Simulation summary

a (110)-oriented Mo5Ir4Rh surface (No. 123) (7.7 Å thick film) was studied in BEEF-vdW (remark: doubtful: it includes the strain energy of another functional's geometry), where its specific surface energy equals 3.11 J/m². Within DFT-r2SCAN, a (11-20)-oriented V2IrC surface (No. 160) (5.6 Å thick film) is found to have a specific surface energy of 3.31 J/m². Within vdW-DF-cx, a (100)-oriented BaCu2P2 surface (No. 129) (4.2 Å thick film) (remark: doubtful: it includes the strain energy of another functional's geometry) is found to have a specific surface energy of 1.05 J/m². Within PET-OMat-S (machine-learned potential), a (001)-oriented Al2VO5 surface (No. 63) (9.6 Å thick film) is found to have a specific surface energy of 0.95 J/m². a (110)-oriented Hf2PdCu surface (No. 123) (4.6 Å thick film) was studied in HISS (remark: doubtful: it includes the strain energy of another functional's geometry), where its specific surface energy equals 1.85 J/m². a (110)-oriented Pd4AuZn5 surface (No. 123) (8.1 Å thick film) was studied in PET-OMat-S (machine-learned potential), where its specific surface energy equals 1.10 J/m². Within DFT-PBEsol, the (010) surface of Ag2Cu7Al3 (Imm2) (5.5 Å film) is found to have a specific surface energy of 1.89 J/m². Within DFT-PBEsol, a (100)-oriented ordered Ga0.2Al0.8N surface (No. 82) (10.4 Å thick film) is found to have a specific surface energy of 4.11 J/m².